With PET-MAD-S 1.6 (machine-learned potential), we obtain for AgTeCl6 (Fm-3m) a Hill shear modulus of 8.51 GPa, a polycrystalline Young's modulus (Hill) of 23.51 GPa, an elastic constant C11 of 56.37 GPa, an elastic constant C12 of 21.57 GPa, an elastic constant C44 of 5.03 GPa and a max. Γ phonon freq. (computed cell) of 278.9 cm⁻¹. Calculations on substitutional Na on the Ge site (site 1 of 2) in Pt2Ge (P31m, No. 157) (1 in 9) with r²SCAN+SOC (remark: doubtful: it includes the strain energy of another functional's geometry) yield a substitutional energy of 1.7 eV. Calculations on the neutral Pt vacancy in YPtAu2 (I-4m2, No. 119) (36-atom cell) with GGA-PBEsol yield a DOS within ~0.4 eV of EF of 0.341 states/eV per atom. With HSE06, we obtain for a (11-20)-oriented Ga3Al2P2Sb3 surface (R3m, No. 160) (4.1 Å film) a calculated band gap of 2.2 eV. With PET-OMat-S (machine-learned potential), we obtain for the neutral Se vacancy (next to 3 Ge and 3 Sn) in Sn3Ge5Se2Te6 (Cm, No. 8) (48-atom cell, from the pure elements) a defect formation energy of 2.0 eV. Calculations on RbCl2F (P4/mmm, No. 123) with GGA-PBEsol yield a calculated smallest direct gap of 2.312 eV. Calculations on YHf4Ru5 (P4/mmm, No. 123) with vdW-DF2 yield a DOS within ~0.2 eV of EF of 0.253 states/eV per atom. Calculations on RhCoNi4Al6 (Pmm2, No. 25) with GGA-PBEsol yield a DOS within ~0.4 eV of EF of 0.502 states/eV per atom, a spin polarization around the Fermi energy of -1.08 % and a maximum local spin moment of 0.339 μB. With HSE06, we obtain for MgCd2Se3 (C2/m, No. 12) a separation of the closest pair of atoms of 2.751 Å. Calculations on Ti2B (C2/m, No. 12) with mBEEF yield a DOS within ~0.4 eV of EF of 0.701 states/eV per atom. Calculations on a (1 1 0)-oriented Hf6N5 surface (C2/m, No. 12) (9.1 Å film) with SOGGA yield a DOS within ~0.2 eV of EF of 0.434 states/eV per atom. With r²SCAN+D3(BJ), we obtain for a sheet of BiSbSe2Te (R3m) (1 layer) an electron effective mass of 0.11 m0.